{"compound": "a-InGaZnO4", "system": "Ga atom (neighbours O at 1.88, 1.90, 1.96 and 2.00 Å; H at 1.68 Å; nearest metal In at 2.95 Å; 1.68 Å from the defect) at an O vacancy holding two H (charge +2; as one H on metal and a hydroxyl; the missing O was bonded to 2 In, 1 Ga and 1 Zn; nearest metals Ga at 2.0 Å, In at 2.2 Å, Zn at 2.5 Å, In at 2.5 Å and Zn at 3.2 Å)", "method": "r2SCAN ΔSCF", "remark": "not checked against measurements; a learned potential made the glass; without the cell's charged background, about 0.2 eV higher per unit of positive charge", "Ga 2p core-level binding energy shift relative to the Ga average in the defect-free film [eV]": 0.10}